Calculated properties

At the r²SCAN+rVV10 level, Ag1 Au1 S4 Y2 (0001) (space group P-6m2) (terminated by half a layer of Ag, with S beneath, from the bulk band edges) shows a conduction band minimum below the vacuum level of 3.15 eV. According to r2SCAN meta-GGA, Ba1 N2 V1 (041) (space group Cmce) (Ba-terminated, with half a layer of N and 2 N beneath, from the bulk band edges) has a conduction band minimum below the vacuum level of 1.62 eV.